Simulation summary

Within r2SCAN with HSE06 band edges, O substituting for P (OP) in ZnIn2SnP4 (I-42m) (in the growth that favours it most) is found to have a charge-state +1 formation energy (EF at the VB maximum) of 0.95 eV, a charge-state 0 formation energy (EF at the VB maximum) of 2.13 eV, a charge-state -1 formation energy (EF at the VB maximum) of 2.93 eV and a charge-state -2 formation energy (EF at the VB maximum) of 5.01 eV. Within r2SCAN with HSE06 band edges, Al on Zr's site in Bi2ZnZrO6 (R3) (in the growth that favours it most) is found to have a charge-state -1 formation energy (EF at the VB maximum) of 2.06 eV. Within r2SCAN with HSE06 band edges, Li substituting for Zn (LiZn) in RbZn2(HPO4)(PO4) (P-1) (site 2i at 0.31 0.39 0.89, in the growth that favours it most) (remark: further charges may be stable) is found to have a charge-state 0 formation energy (EF at the VB maximum) of 1.25 eV and a charge-state -1 formation energy (EF at the VB maximum) of 3.26 eV. Within r2SCAN with HSE06 band edges, N substituting for O (NO) in Ca3Al2O6 (I4/mmm) (site 4e at 0 0 0.3, in the growth that favours it most) is found to have a charge-state +1 formation energy (EF at the VB maximum) of 2.45 eV, a charge-state 0 formation energy (EF at the VB maximum) of 2.46 eV and a charge-state -1 formation energy (EF at the VB maximum) of 3.87 eV. Within r2SCAN with HSE06 band edges, interstitial Cu in GaF3 (R-3c) (in the growth that favours it most) (remark: further charges may be stable) is found to have a charge-state +2 formation energy (EF at the VB maximum) of -7.07 eV, a charge-state +1 formation energy (EF at the VB maximum) of -3.33 eV and a charge-state -1 formation energy (EF at the VB maximum) of 11.70 eV. A N vacancy (VN) in C18H15CrNO3 (P-1) (in equilibrium with the phases into which the crystal would decompose) was studied in r2SCAN+rVV10 with HSE06 band edges, where its charge-state 0 formation energy (EF at the VB maximum) equals 1.46 eV and its charge-state -1 formation energy (EF at the VB maximum) equals 3.82 eV. A Hg vacancy (VHg) in cinnabar-type HgTe (in the growth that favours it most) was studied in r2SCAN+rVV10 with HSE06 band edges, where its charge-state +2 formation energy (EF at the VB maximum) equals 0.95 eV, its charge-state +1 formation energy (EF at the VB maximum) equals 1.42 eV, its charge-state 0 formation energy (EF at the VB maximum) equals 0.79 eV and its charge-state -2 formation energy (EF at the VB maximum) equals 1.34 eV. Within r2SCAN+rVV10 with HSE06 band edges, K vacancy in K3Au3Sb2 (R-3m) (site 6c at 0 0 0.42, in the growth that favours it most) is found to have a charge-state 0 formation energy (EF at the VB maximum) of 1.25 eV and a charge-state -1 formation energy (EF at the VB maximum) of 1.27 eV. A S vacancy (VS) in Ag2CdSnS4 (I-42m) (in the growth that favours it most) was studied in r2SCAN+rVV10 with HSE06 band edges, where its charge-state +2 formation energy (EF at the VB maximum) equals 1.05 eV, its charge-state +1 formation energy (EF at the VB maximum) equals 1.78 eV and its charge-state 0 formation energy (EF at the VB maximum) equals 1.62 eV. Within r2SCAN+rVV10 with HSE06 band edges, a Te-on-Zn antisite (TeZn) in Cd3ZnTe4 (P-43m) (in the growth that favours it most) is found to have a charge-state +3 formation energy (EF at the VB maximum) of 1.69 eV, a charge-state +2 formation energy (EF at the VB maximum) of 0.91 eV, a charge-state +1 formation energy (EF at the VB maximum) of 1.06 eV, a charge-state 0 formation energy (EF at the VB maximum) of 1.49 eV, a charge-state -1 formation energy (EF at the VB maximum) of 2.78 eV and a charge-state -2 formation energy (EF at the VB maximum) of 4.26 eV. A K self-interstitial (K_i) in K4Na2Si6O15 (C2/c) (in the growth that favours it most) was studied in r2SCAN with HSE06 band edges (remark: further charges may be stable), where its charge-state +1 formation energy (EF at the VB maximum) equals -3.47 eV. N substituting for Se (NSe) in AgCu2PSe4 (I-42m) (in the growth that favours it most) was studied in r2SCAN with HSE06 band edges, where its charge-state 0 formation energy (EF at the VB maximum) equals 2.54 eV and its charge-state -1 formation energy (EF at the VB maximum) equals 2.58 eV.